{"formula": "rearranged NH2/NH-functionalized a-Si3N4 surface", "case": "one impact of a neutral 25 eV Cl atom, incident along the normal, on a line that passes 1.12 Å from N 4.2 Å below the top and 0.41 Å from Si 5.2 Å below the top, slab at 0 K, depths below the host's highest atom, negative above it", "xc": "r2SCAN molecular dynamics", "remark": "one trajectory, not a mean; a learned potential made the glass", "depth of the projectile (at 524.3 fs) [Å]": 3.19}
{"formula": "pristine monoclinic HfO2(001)", "case": "surface Hf atom (bonded to 6 O, and to O of the adsorbate; 1.2 Å below the adsorbate-free surface's top heavy atom) beside adsorbed atomic O, coverage 0.95 per nm²", "xc": "r2SCAN+rVV10", "remark": "the surface is metastable, as it has a lower form", "shortest bond length Hf-O [Å]": 2.03, "longest bond length Hf-O [Å]": 2.25, "bond length Hf-O (to the adsorbate) [Å]": 2.09}
{"formula": "amorphous InGaZnO_x (In/Ga/Zn molar ratio 2/3/1)", "case": "Ga atom (bonded to 4 O; 1.89 Å from the defect) at an O vacancy (charge +2; the missing O was bonded to 1 In, 1 Ga and 1 Zn; nearest metals Zn at 1.7 Å, Ga at 1.9 Å, In at 2.3 Å, Ga at 3.5 Å and Ga at 3.8 Å)", "xc": "r2SCAN", "remark": "such values missed their lab check; a learned potential made the glass; the sign means little, as η is near 1", "quadrupole coupling C_Q of ⁷¹Ga [MHz]": 13.6, "field-gradient asymmetry η": 0.91}
{"formula": "gaseous GeHCl", "case": "name: chlorogermylene", "xc": "binary-encounter-Bethe (BEB) theory on G0W0 levels//ωB97X-D3(BJ)", "remark": "not checked against measurements", "total electron-impact ionization cross section at 70 eV [Å²]": 7.83, "total electron-impact ionization cross section at 100 eV [Å²]": 7.24, "total electron-impact ionization cross section at 200 eV [Å²]": 5.34, "total electron-impact ionization cross section at 500 eV [Å²]": 2.95, "total electron-impact ionization cross section at 1000 eV [Å²]": 1.74}